DFT-r2SCAN run on H-modified Cu(111) (4.6 H nm⁻² added to the bare surface), recoil ejection of Cu from the surface, kick along the outward normal to the Cu atom, which has 9 Cu-Cu and 2 Cu-H bonds to the surface and lies 0.91 Å below the highest atom, 0.66 nm² cell at 0 K finished: mean length of its Cu-Cu bonds to the surface before the kick = 2.55 Å, mean length of its Cu–H bonds with the surface prior to the kick = 1.74 Å, net atomic charge from Bader analysis of the Cu atom about to be kicked = 0.17 e, average QTAIM charge of the Cu atoms directly bonded to it before the impulse = 0.04 e, average QTAIM charge of the H atoms directly bonded to it before the impulse = -0.27 e